At the r2SCAN+rVV10 level, C₁₀H₁₆BrN₂S₄Sb (space group P1̄, #2) shows an absolute value of the nuclear quadrupole coupling constant of bromine of 178 MHz and a position of the highest-frequency peak in the bromine NQR spectrum of 89.0 MHz.

According to r2SCAN+rVV10, RbK₂Te₃ (space group Cmcm, #63) has an absolute value of the nuclear quadrupole coupling constant of potassium of 1.84 MHz and a position of the highest-frequency peak in the potassium NQR spectrum of 1.04 MHz.

At the r2SCAN+rVV10 level, Ba4InO (space group Cmcm) shows an absolute value of the nuclear quadrupole coupling constant of oxygen of 0.507 MHz and a position of the highest-frequency peak in the oxygen NQR spectrum of 0.149 MHz.

At the r²SCAN level, GdCoGe (space group Pnma, #62) shows an absolute value of the nuclear quadrupole coupling constant of cobalt of 50.0 MHz, a position of the highest-frequency peak in the cobalt NQR spectrum of 9.99 MHz, an EFG Vzz (Ge) of -3.76 ×10²¹ V/m², a Ge quadrupolar asymmetry parameter ηQ of 0.51, an absolute value of the nuclear quadrupole coupling constant of germanium of 17.8 MHz and a position of the highest-frequency peak in the germanium NQR spectrum of 2.91 MHz.

According to r²SCAN, In₂Ga₄Al (space group Cmmm, #65) has an absolute value of the nuclear quadrupole coupling constant of aluminum of 0.799 MHz and a position of the highest-frequency peak in the aluminum NQR spectrum of 0.212 MHz.

According to r²SCAN, LaRuSiN (space group P4/nmm, #129) has an absolute value of the nuclear quadrupole coupling constant of nitrogen of 0.495 MHz and a position of the highest-frequency peak in the nitrogen NQR spectrum of 0.371 MHz.

At the r2SCAN+rVV10 level, Cm(NO₃)(SO₄)·3H₂O (space group P2₁/m, #11) shows an absolute value of the nuclear quadrupole coupling constant of sulfur of 1.04 MHz and a position of the highest-frequency peak in the sulfur NQR spectrum of 0.531 MHz.

According to r²SCAN, NiPdPtCu (space group P4mm, #99) has an absolute value of the nuclear quadrupole coupling constant of palladium of 32.4 MHz, a position of the highest-frequency peak in the palladium NQR spectrum of 9.72 MHz, an EFG Vzz (Cu) of -0.55 ×10²¹ V/m², a Cu quadrupolar asymmetry parameter ηQ of 0.00, an absolute value of the nuclear quadrupole coupling constant of copper of 2.95 MHz and a position of the highest-frequency peak in the copper NQR spectrum of 1.47 MHz.

According to r²SCAN, MnRh3Ge2 (space group P63/mmc) has an absolute value of the nuclear quadrupole coupling constant of germanium of 43.7 MHz and a position of the highest-frequency peak in the germanium NQR spectrum of 7.28 MHz.

At the r2SCAN+rVV10 level, Fr₄TlSbCl₁₂ (space group P4/mmm, #123) shows an absolute value of the nuclear quadrupole coupling constant of antimony of 11.0 MHz and a position of the highest-frequency peak in the antimony NQR spectrum of 3.29 MHz.

At the r²SCAN level, Sr₂Pt₂Al (space group C2/c, #15) shows an absolute value of the nuclear quadrupole coupling constant of aluminum of 6.71 MHz and a position of the highest-frequency peak in the aluminum NQR spectrum of 1.94 MHz.

At the r²SCAN level, TlPbVO₅ (space group C2/c, #15) shows an absolute value of the nuclear quadrupole coupling constant of vanadium of 1.42 MHz and a position of the highest-frequency peak in the vanadium NQR spectrum of 0.302 MHz.